The (001) surface of NaAlBiSb3 (Pnma) was studied in r2SCAN+rVV10, where its γ_surf equals 0.5 J m⁻².